Calculated properties

| Compound | Space group | Case | Functional | Remark | Result |
|---|---|---|---|---|---|
| gaseous MnBr(CO)3⁻ | - | doublet, anion of: bromotricarbonylmanganese | ωB97M-V//ωB97X-D3(BJ) | - | quartet-state electronic energy with respect to the doublet state 0.25 eV |
| surface reaction CH3N_ads → CH2N_ads + H_ads on IrAl(110), Al/Ir termination | - | - | optB88-vdW//rev-vdW-DF2 | not checked against measurements | ΔE of reaction with adsorbates at infinite separation -0.17 eV |
| MeCHO adsorbed on hydroxylated anatase TiO2(001), with 4.7 terminal OH per nm² | - | molecular adsorption, coverage 0.78 nm⁻² | rev-vdW-DF2//r2SCAN+rVV10 | not checked against measurements; the real surface's reconstruction is left out; at best metastable, as a reacted form is lower in r2SCAN+rVV10 | adsorption energy, defined as E(adsorbate/surface) − E(surface) − E(free adsorbate) -0.54 eV |
| RuCpEt(CO)2 adsorbed on bare β-Mo2N(001) | - | molecular adsorption, coverage 0.69 nm⁻² | vdW-DF2 | partly dissociated, with a bond stretched by over 18%; the surface is metastable, as it has a lower form | min. d(Ru–Mo), adsorbate Ru to surface Mo 2.67 Å |
| surface reaction cyclo[CH2CH2CHCHCH](ads) → CpH(ads) + H(ads) on Ru(10-11) | - | - | r2SCAN+rVV10//rev-vdW-DF2 | the same calculation in rev-vdW-DF2 missed its lab check | Ea from the adsorbed reactant 0.13 eV |
| gas-phase reaction Mo(CO)6 → Mo(CO)5 + CO | - | - | a collision-limit estimate on r2SCAN-D4//PBE0-D3(BJ) with Lindemann falloff | not checked against measurements | common logarithm of an upper bound to k in s⁻¹ at 300 °C, N2 bath gas at 100 Pa 3.2 |
| GaN | No. 186 | substitutional Si on the Ga site at a pure-edge threading dislocation (b = a), Burgers vector 1/3⟨11-20⟩, line along [0001], glide plane (1-100), core structure: 5/7 ring, one defect per 10.4 Å of line | dielectric-dependent r2SCAN hybrid on r2SCAN geometries | the same calculation in r2SCAN missed its lab check in Si | dislocation binding energy of the defect with charge +1, positive if attractive 1.00 eV |
| two-atom system of uncharged He and Nb in free space | - | lowest-energy state found, separate α and β spatial orbitals | scalar-relativistic MP2 | unlike r2SCAN's | net unpaired electron count at an internuclear distance of 0.5 Å 1; net unpaired electron count at an internuclear distance of 0.6 Å 1; net unpaired electron count at an internuclear distance of 0.7 Å 1; net unpaired electron count at an internuclear distance of 0.8 Å 1; net unpaired electron count at an internuclear distance of 0.9 Å 1; net unpaired electron count at an internuclear distance of 1 Å 3 |
| otherwise clean Si(001)-(2×1) with one As substituent in the nearest equivalent top site unbonded to the site | - | reaction H* + H* → H2(g) (recombinative desorption) at neighbouring atoms of two dimers in one row (Si-H and Si-H), 2.36 nm² simulation cell | transition-state theory on rev-vdW-DF2//r2SCAN+rVV10 | r2SCAN+rVV10 missed its lab check on barriers; a bare dimer is flat rather than buckled in some state; its electronic state is in doubt | log10(k/s⁻¹) at 400 °C -0.9; log10(k/s⁻¹) at 600 °C 2.5; log10(k/s⁻¹) at 800 °C 4.7; log10(k/s⁻¹) at 1000 °C 6.2 |
| Ti(CH3CH(CH3)O)* → Ti* + CH3CH(CH3)O* on the Al-terminated Al3Ti(110) surface | - | - | harmonic transition-state theory on rev-vdW-DF2 | this method missed its lab check on barriers; the program warned about an electronic state | log10 kf(200 °C) in s⁻¹ 2.2; log10 kf(300 °C) in s⁻¹ 4.0; log10 kf(400 °C) in s⁻¹ 5.2; log10 kb (s⁻¹ per site, unit coverages) at 300 °C 10.1 |
| reaction [NiF(H2O)5]⁺ + F⁻ ⇌ [NiF2(H2O)4] + H2O in aqueous solution | - | - | ωB97M-V/SMD//B3LYP-D4 with 12 explicit outer waters | this method missed its lab check; the method's mean absolute error on like measurements is 1.8 log units | log10 of the complex formation constant at 25 °C -1.4; standard Gibbs free energy of reaction at 25 °C 7.9 kJ/mol |
| gaseous WF2(OH)⁻ | - | triplet, anion of: difluoro(hydroxo)tungsten | B2GP-PLYP-D3(BJ)//ωB97X-D3(BJ) | the singlet is spin-contaminated, so the true gap is probably about twice this | Eel(S = 0) − Eel(S = 1) 0.35 eV |
| the reaction SiBr2Cl2* → SiBr2Cl* + Cl* on Mo/Si-terminated tetragonal MoSi2(110) | - | - | harmonic transition-state theory on RPBE//rev-vdW-DF2 | the barrier may be too low, as DFT didn't follow the whole path | log10 kf(200 °C) in s⁻¹ 9.0; log10 kf(300 °C) in s⁻¹ 9.6; log10 kf(400 °C) in s⁻¹ 10.1; log10 kb (s⁻¹ per site, unit coverages) at 300 °C 4.0; log10 of the reactive sticking coefficient at 300 °C -1.1 |
| the aqueous cleavage of the Si-Ge bond of SiH2F-GeH3 (a cluster model of SiGe) by OH⁻ | - | 3 further explicit waters, etchant at 1 mol/L, associative path | ωB97M-V/SMD//B3LYP-D4 | this method missed its lab check; the change with temperature is unreliable; rough, as its top isn't a saddle; ωB97M-V's barriers for Ge and SiGe are far above those from measured etch rates | ΔG‡ at 80 °C (maximum rise in G from the reactants or any prior minimum) 43.4 kJ/mol; log10 of the pseudo-first-order Eyring rate constant per bond in s⁻¹ at 80 °C and 1 mol/L etchant 6.4 |
| amorphous MoO3 with 4.1 OH per nm² (a model of molybdenum's native oxide) | - | reaction C2H5O* → C2H4 + OH* at a full inhibitor layer of ethanol (bound by EtOH + OH* → C2H5O* + H2O; 3.4 per nm²), 1.46 nm² cell | HSE06-D3(BJ)//r2SCAN+rVV10 | r2SCAN+rVV10 missed its lab check on layers' densities and losses; from a constrained structure, not a true saddle; one patch of a glass that a learned potential made | activation energy Ea 1.62 eV |
| hydroxylated m-ZrO2(-111) with 4.5 bridging OH/nm² | - | tetrakis(dimethylamido)hafnium adsorbed on a full inhibitor layer of butanethiol (bound by BuSH + OH* → C4H9S* + H2O; 3.0 per nm²), 1.33 nm² periodic slab model | transition-state theory on rev-vdW-DF2//r2SCAN+rVV10 | not checked against measurements; with estimated vibrations | Arrhenius E_des for intact molecular desorption at 250 °C 0.77 eV; common logarithm of k_des in s⁻¹ for the molecularly adsorbed species leaving intact at 150 °C 9.9; common logarithm of k_des in s⁻¹ for the molecularly adsorbed species leaving intact at 250 °C 11.7; common logarithm of k_des in s⁻¹ for the molecularly adsorbed species leaving intact at 350 °C 12.9 |
| isolated Al atom on defective free-standing ML GaSe (one V_Se, upper face) | - | - | HSE06+rVV10 on r2SCAN+rVV10 geometries | the same calculation in r2SCAN+rVV10 missed its lab check; may not be converged | penetration transition-state energy vs. free atom -0.36 eV; energy relative to an adatom on the pristine sheet at the transition state for passing through 0.49 eV |
| hydroxylated α-Al2O3(0001), with 15.3 bridging OH per nm² | - | Cl atom (in BCl; bonded to B) of the adsorbed product of the step O-H* + O-BCl2* → (O)2BCl* + HCl (earlier: BCl3 binds at O-H and loses Cl as HCl), coverage 0.73 per nm² | PBEsol ΔSCF on r2SCAN+rVV10 geometries | its lab check passed, but had no case like this; the product may have lower forms | binding energy Eb of the chlorine 2p3/2 level with respect to the vacuum level of the surface without adsorbates (calibrated to one measured line) 204.03 eV |
| reaction Ti(NH3)CpCl3* → Ti(NH2)CpCl3* + H* on N/Ti-terminated TiN(100) | - | - | harmonic transition-state theory on r2SCAN+rVV10//rev-vdW-DF2 | the same calculation in rev-vdW-DF2 missed its lab check on barriers | log10 kf(200 °C) in s⁻¹ 8.1; log10 kf(300 °C) in s⁻¹ 8.8; log10 kf(400 °C) in s⁻¹ 9.3; log10 kb (s⁻¹ per site, unit coverages) at 300 °C 3.0 |
| a-InGaO (In:Ga = 2:1) | - | O atom (bonded to 2 In and 2 Ga; 2.59 Å from the defect) at an O vacancy holding one H (charge +1; as H on metal; the missing O was bonded to 3 In and 1 Ga; nearest metals In at 2.1 Å, Ga at 2.1 Å, In at 2.4 Å, In at 2.6 Å and In at 3.3 Å) | LAK on r2SCAN geometries | such values missed their lab check; a learned potential made the glass | oxygen-17 quadrupolar coupling C_Q -3.13 MHz |
| YAgPb | No. 189 | at the r2SCAN equilibrium geometry | PBEsol + Boltzmann transport with a constant relaxation time | the same calculation in r2SCAN missed its lab check on Hall coefficients for a constant mean free path; so anisotropic that a polycrystal's value can lie far from the mean | ordinary RH at 295 K (H ∥ a, low-field limit, negative if electron-like) -22.7 ×10⁻¹⁰ m³/C; low-field ordinary Hall coeff. (295 K, B ∥ c, n-type negative) 182 ×10⁻¹⁰ m³/C; orientationally averaged weak-field ordinary Hall coefficient at 295 K 45.4 ×10⁻¹⁰ m³/C |
| alpha-quartz SiO2 | P3221 | Al on Si's site next to C on Si's site, charge 0, spin 1/2, about C1 symmetry, nucleus: Al with 4 O at 1.70 to 1.84 Å, part of the defect, 3.62 Å from the atom with the most spin | r2SCAN on HSE06 geometries | the isotropic part lacks core polarization | a_iso(²⁷Al) -0.34 MHz; ²⁷Al dipolar hyperfine coupling b (A∥ = a_iso + 2b) 0.43 MHz |
| P42/nmc-phase HfO2 whose cation sites are 12.5% Sc and whose O sites are 3.12% vacant, the vacancies compensating the dopant | - | in-plane lattice fixed to the polar phase's (111) plane at +2% biaxial strain, most stable orientation of this phase, one Hf28Sc4O62 special quasirandom structure | DFT-r2SCAN | not checked against measurements; the tetragonal cell is distorted, and is tetragonal only on average | ε∞ (mean) 4.62 |
| second transition state in the aqueous oxidation of the Si-Si bond of Si(SiH3)(NH2)(OH)-SiH3 (a cluster model of silicon with nitrogen) by peracetic acid | - | 3 further explicit waters, etchant at 1 mol/L, multistep oxidation; at this point: 2 Si-O bonds form, Si-Si breaks and O-O breaks | ωB97M-V/SMD//B3LYP-D4 | - | Wiberg bond index (WBI) for the Si-Si bond to the departing group 0.69; IAO charge on the central Si atom 1.12 e; IAO partial charge of the leaving silicon atom 0.39 e; forming-bond Si–O Wiberg index 0.06 |